{"compound": "orthorhombic ordered Mg0.5Zn0.5S0.75Te0.25", "space_group": "No. 65", "method": "HSE06", "θD from elastic constants [K]": 381.0}
{"compound": "MoReS3Se", "space_group": "P3m1", "method": "r2SCAN+rVV10", "density of states within about 0.2 eV of the Fermi energy [states/eV per atom]": 0.476}
{"compound": "orthorhombic MgCa2AsSb", "space_group": "No. 36", "method": "revM11", "calculated minimum vertical band gap [eV]": 6.333}
{"compound": "monoclinic CaSi2O5", "space_group": "No. 15", "system": "on the lattice of CaGe2O5", "method": "r2SCAN", "average nearest-neighbor distance [Å]": 1.784, "mean distance between the Si site and its first-shell neighbors [Å]": 1.790}
{"compound": "rhombohedral MoV2N3", "space_group": "No. 155", "method": "PBEsol", "B0 [GPa]": 369}
{"compound": "monoclinic GaAl3GeAs2Se", "space_group": "No. 8", "method": "r2SCAN+D3(BJ)-ATM+SOC", "remark": "doubtful: it includes the strain energy of another functional's geometry", "mixing energy relative to Ga4GeAs2Se and Al4GeAs2Se in the I-42m structure [meV atom⁻¹]": 0.439}
{"compound": "orthorhombic SnLa3O2", "space_group": "No. 69", "method": "MS-B86bl", "calculated bandgap [eV]": 0.00}
{"compound": "orthorhombic CuHf", "space_group": "No. 51", "system": "on the lattice of HfPd", "method": "PBEsol", "calculated bandgap [eV]": 0.00}